DFT results

Formula  Space group  System  Method  Electronic density of states near the Fermi level (within about 0.2 eV) [states/eV per atom]
Ba$_2$CaNbO$_6$(010) surface  No. 12  8.9 Å thick film  EV93  1.038